Compound	System	Theory	Remark	Quadrupole coupling C_Q of ¹¹⁵In [MHz]
a-InGaZnO4 at a low density of 5.24 g/cm³	In atom (bonded to 5 O at 2.05 to 2.33 Å), pristine structure from quench run 1	HSE06 on r2SCAN geometries	such values missed their lab check, which had only other elements; a learned potential made the glass	289